the Ru(acac)3* → Ru(CH₃C(O)CHC(CH₂)O)(acac)2* + H* step on ruthenium (101̄5) bearing 10.6 adsorbed B atoms per nm² (1.69 nm² cell, acac: acetylacetonate) was studied in harmonic transition-state theory on RPBE//rev-vdW-DF2 (remark: the surface itself rearranges; the search may have missed a lower arrangement of the layer; may be too fast, as any rise to the separated fragments isn't counted), where its log10 of the fraction of gas-phase collisions with the surface that lead to reaction at 300 °C equals -11.1.
the reaction Ir(EtCp)(cod)* → Ir(EtCp)* + cod* on Ir(211) precovered with 7.7 O per nm² (1.82 nm² cell, cod: 1,5-cyclooctadiene) was studied in harmonic transition-state theory on RPBE//rev-vdW-DF2 (remark: any barrier to entering the layer is left out; may be too fast, as any rise to the separated fragments isn't counted), where its base-10 logarithm of the reaction probability per incident gas molecule at 300 °C, if not blocked by the layer equals -16.3.
*MoBr₄ → *MoBr₃ + *Br on NH*-precovered Mo(110), 10.7 NH* nm⁻² (lateral cell area: 1.12 nm²) was studied in harmonic transition-state theory on rev-vdW-DF2 (remark: this method missed its lab check on clean surfaces' barriers; may be too fast, as any rise to the separated fragments isn't counted), where its base-10 logarithm of the reaction probability per incident gas molecule at 300 °C, if not blocked by the layer equals 0.0.
Within harmonic transition-state theory on r2SCAN+rVV10//rev-vdW-DF2, Rh(CH₂CHCH₂)₃* dissociation to Rh(CH₂CHCH₂)₂(CH₂CHCH)* + H* at the (100) surface of rhodium (remark: the same calculation in rev-vdW-DF2 missed its lab check on barriers; it probably has a faster way to split) is found to have a log10 of the fraction of gas-phase collisions with the surface that lead to reaction at 300 °C of 0.0.